DFT results

Stillinger-Weber (force field) gives ordered Cd0.6Hg0.2Zn0.2Te (P1, No. 1) a shear modulus (Hill average) of 18.81 GPa, a Young's modulus (Hill average) of 49.46 GPa, a highest zone-centre vibration of the computed cell of 255.8 cm⁻¹ and an energy of mixing from Cd4ZnTe5 and Hg4ZnTe5 in the Cm structure of 0.002 meV/atom.

PBE gives TiSiO4 (titanium orthosilicate) (Pmn2_1, No. 31) a hole mass (harmonic mean over directions) of 1.782 m_e.

PBEsol gives a (110) thin film of intermetallic Li3Mg2 (with a thickness of about 9 Å) a density of states within about 0.2 eV of the Fermi level of 0.552 states/eV per atom.

PBEsol predicts that the ordered Hf0.5Zr0.5C(10-10) surface (R-3m, No. 166) (slab thickness = 4.7 Å) has a mean distance to the nearest neighbour of 2.152 Å, a distance between the film's outermost nuclei of 3.466 Å and a shortest distance between two atoms of 2.133 Å.